BEEF-vdW predicts that MoNbSe4 [R3m, #160] (2 GPa) has an electronic DOS in a window of about ±0.4 eV centered on the Fermi energy of 0.391 states/eV per atom.

MGGAC gives IrCr2SbO8 [Cmmm] (+1.5% uniaxial strain along [001]) (remark: doubtful) an electronic DOS in a window of about ±0.4 eV centered on the Fermi energy of 0.182 states/eV per atom, a spin polarization P close to the Fermi level of 90.82 % and a largest atomic spin magnetic moment of 2.699 μB.